Cd5MgSe4Te2 (space group P3m1), +0.8% uniaxial strain along [11-20]; hybrid DFT (HSE06); cell volume per atom 31 Å³/atom
Y3Co3In (space group Cmcm, #63); hybrid DFT (HSE06) (remark: doubtful: it relaxed to a cell whose proportions differ from the given one's by over 8%); calculated electronic band gap 0.0 eV
In2NbSbO8 (space group P2); LAK; cell volume per atom 12 Å³/atom
Mn2Pt3Ni2 (space group Cm, #8); DFT (PBEsol); density of electronic states g(E) within roughly 0.2 eV on either side of the Fermi level 1.345 states/eV per atom; spin polarization near EF 7.40 %; largest local magnetic moment (spin contribution) 3.356 Bohr magnetons